Computed values

formula	symmetry	functional	result
BaSrNCl	R-3m	DFT-HSE06	computed energy band gap 2.36 eV
BaSr2WO6	F-43m	DFT-r2SCAN	ρ_calc 6.28 g cm⁻³; energy above the convex hull of competing phases 86 meV per atom; energy of cohesion 5.97 eV/atom
Ti2Fe3SbTe	Fd-3m	DFT-PBEsol	volume per atom 14.8 A^3/atom
Ba3SrAl8O16	P312	DFT-r2SCAN	formation energy per atom -3.31 eV/atom